Simulation summary

Within PBEsol, CaPbSnHfO6 (space group Pmm2) (remark: doubtful: the cell and its end members may not have kept one structure) is found to have an energy of mixing ΔE_mix (reference states: Pb₂SnHfO₆ and Ca₂SnHfO₆, both in space group P4mm) of 0.397 meV per atom.